With r2SCAN+D4, we obtain for B2H5Cl (P21) a mean atomic volume of 12.7 Å^3/atom.

Calculations on Sr3AsN (Pm-3m) with PBE yield a mean atomic volume of 26.7 Å^3/atom.

Calculations on Fe3Zn2O6 (No. 12) with r2SCAN+U yield a mean atomic volume of 10.6 Å^3/atom.

With r2SCAN+rVV10, we obtain for HgTl3Cl5 (No. 225) a mean atomic volume of 36.1 Å^3/atom.